Calculated properties

Hf4AlC2(011) slab (space group Cmcm) by DFT (r2SCAN) => surface energy γ 2.26 J/m²
PtIn6Ga2O8 (space group Fm-3m), point defect V(O)⁰, O-rich chemical potentials by DFT (r2SCAN) => defect formation enthalpy ΔHf 4.65 eV
CaNbN2 (space group R-3m), neutral N vacancy, N-rich by DFT (r2SCAN) => defect formation enthalpy ΔHf 3.28 eV
KCd11(CN2)12 (space group C2/m) by B3LYP => volume per atom 14.1 Å³ per atom
SbSeS5 (space group P1) by r2SCAN+rVV10 => formation energy -0.01 eV/atom
SrCoGa4 (space group Pmma), compare: mixture by DFT (LDA) => volume in the local-density approximation 17.24 Å³ per atom, LDA formation energy -0.439 eV/atom
KCrUO6(NO3) (space group P2_1/c) by DFT (r2SCAN) => calculated bandgap of the Li-filled structure 0.18 eV
CaSn2O5 (space group Cmcm) by hybrid DFT (HSE06) => net spin moment 0.00 μB/atom
TaW4 (space group R-3m), slab: large by DFT (r2SCAN) => adsorption energy of H2O calculated with the r²SCAN functional -0.91 eV, adsorption energy of NH3 calculated with the r²SCAN functional -1.27 eV, adsorption energy of H2O relative to that of NH3 at the r²SCAN level 0.367 eV
NbAu3(101) slab (space group Pmmn) by DFT (r2SCAN) => surface energy γ 1.28 J/m²
TcBe3 (space group P4/mmm) by DFT (r2SCAN) => modulus of rigidity 110 GPa, modulus of elasticity 274 GPa
MnFe4Si3 (space group Amm2) by DFT (r2SCAN) => formation energy -0.28 eV/atom
Ca2RuO4 (space group Pbca) by DFT (r2SCAN) => modulus of rigidity 51 GPa, modulus of elasticity 135 GPa
Co2MnGe (space group Fm-3m), (110) surface by DFT (r2SCAN) => Ead of H using r²SCAN -0.92 eV, Ead of N using r²SCAN -0.95 eV, r2SCAN-calculated ΔΔE_ads(H − N) 0.02 eV
SrSiO3 (space group P-1) by r2SCAN+rVV10 (remark: or more) => highest hole effective mass in any crystal direction 50 m_0
Fe4GeAs3 (space group Pm) by DFT (r2SCAN) => largest site-resolved magnetic moment 2.16 μ_B, magnetic polarization J 0.00 T, magnitude of the spin polarisation of the Fermi-level density of states 0.00 %, min(E_non-FM) − EFM -68 meV per magnetic atom
Sr2ZnAsP (space group Pmmn) by hybrid DFT (HSE06) => calculated lowest direct bandgap 0.78 eV
Hf2Ti3Ge4 (space group Pnma) by r2SCAN+rVV10 => K0 149 GPa
Na2Co12P7 (space group P-6) by DFT (r2SCAN) => ρ_calc 6.71 g/cm^3, ΔE vs. competing phases -12 meV atom⁻¹, cohesive energy of the solid 4.40 eV/atom, electronic density of states at the Fermi level N(EF) 0.33 per eV per atom
Cs15RbTa8I48 (space group F-43m) by r2SCAN+rVV10 => ρ_calc 5.30 g/cm^3, ΔE vs. competing phases 0 meV atom⁻¹, cohesive energy of the solid 3.20 eV/atom
Y2ScRu (space group Pnma) by DFT (r2SCAN) => K0 66 GPa
Cu2Au5In(112) slab (space group I4/mmm) by DFT (r2SCAN) => surface energy γ 0.94 J/m²
La10Pb3Sb3 (space group P-62m) by r2SCAN+rVV10 => K0 50 GPa
Na2AgIn2 (space group R-3m) by DFT (r2SCAN) => modulus of rigidity 15 GPa, modulus of elasticity 39 GPa